Simulation summary

* Pd₁₂AuSn₃ (space group No. 123), +2% uniaxial strain along [001]: PET-OMat-S (machine-learned potential) V/N 16 Å³ per atom
* MoRu2Co (space group Pmm2): r2SCAN+rVV10 formation energy per atom 0.1 eV atom⁻¹
* Na₃Mn₂BiO₆ (space group No. 5): PBEsol V/N 12 Å³ per atom
* boron monoselenide (space group No. 42): r2SCAN+rVV10 V/N 16 Å³ per atom
* MoSiO2 (space group P3m1), at 4 GPa: r2SCAN DOS within ~0.2 eV of EF 0.289 states/eV per atom, average Fermi velocity 6.077 10⁵ m/s
* TbPtBi (space group F-43m), on the lattice of TbPtSb: PBEsol magnetic moment 2.0 μB/atom
* TaCr₅ (space group No. 65): PET-OMat-S (machine-learned potential) B0 215 GPa
* Mg2Al2MnS6 (space group C2/m): SCAN (remark: doubtful: it includes the strain energy of another functional's geometry) formation energy per atom -1.3 eV atom⁻¹
* GeSi5 (space group C222): evGW0@r2SCAN calculated min. direct gap 1.167 eV
* BaZrO3 (space group I4/mcm): WC electron effective mass m* 0.48 m_e
* AgBr₃ (space group No. 166): GFN1-xTB (tight binding) V/N 31 Å³ per atom
* H₂Mn₂O₃ (space group No. 164): MS-B86bl (remark: not the ground state) largest single-site spin moment (m_max) 4.553 μ_B
* GdCoPbSi₂ (space group No. 39): HISS magnetic moment 1.4 μB/atom
* MgRuPtIn (space group No. 123): r2SCAN formation energy per atom -0.3 eV atom⁻¹
* Cs₄MgAs₂ (space group No. 166): HSE12s calculated min. direct gap 1.217 eV
* Mo₂TaNbAs₆ (space group No. 8), at 6 GPa: PBEsol DOS within ~0.2 eV of EF 0.428 states/eV per atom